Calculated properties

| compound | case | theory | remark | result |
|---|---|---|---|---|
| clean C54-TiSi$_{2}$(001) | inhibitor layer of ethanol (bound by EtOH → C2H5O* + H*), 1.57 nm² cell, 0.6 molecules per nm² | r2SCAN+rVV10 | the slab has a lower form | mean O-Ti bond length to the surface 1.79 Å; mean q$_{B}$ of the largest adsorbed fragment of each molecule -0.55 e; supercell dipole moment change from the uninhibited surface, positive when the positive end points to the vacuum 0.12 e Å |
| clean TiN(100) surface | full inhibitor layer of hexafluoroacetylacetone (enol) (bound by Hhfac → C5HO2F6* + ½ H2), 1.78 nm² cell, 2.8 molecules per nm² | r2SCAN+rVV10 | the full layer is bonded otherwise than a lone molecule | mean O-Ti bond length to the surface 1.95 Å; mean F-Ti bond length to the surface 2.37 Å; mean q$_{B}$ of the largest adsorbed fragment of each molecule -1.00 e; supercell dipole moment change from the uninhibited surface, positive when the positive end points to the vacuum -1.85 e Å |